We ran PBEsol on Ti2Ta2NbCo5 intermetallic (#123) (+1.5% (110) biaxial strain) and found that its a-axis lattice constant is 2.807 angstrom, its lattice constant c is 16.92 angstrom, its ρ_calc is 10.53 g/cm^3, its mean nearest-neighbour distance is 2.544 angstrom, its shortest Co nearest-neighbour distance is 2.459 angstrom and its ε⊥ (normal to the (110) plane) is -2.252 %.